Within r2SCAN+U, manganese metasilicate (C2/c, No. 15) is found to have a crystal density of 3.75 g cm⁻³ and an energy above the convex hull of competing phases of 0 meV per atom. In the lab, MnSiO3 (rhodonite, P-1) shows a density of 3.67 g/cm³ (single crystal, natural mineral, may contain Ca).
Eu2O2H (R3m) was studied in PBE, where its ΔHf equals -2.18 eV/atom.
the calcium lanthanum iron oxide Ca2La3Fe3O12 (P1, No. 1) was studied in r2SCAN, where its magnetic moment per atom equals 0.00 μ_B/atom.
Tl5Mo6Te8 (Pm) (no spin) was studied in r2SCAN, where its cell volume per atom equals 31.2 Å³/atom.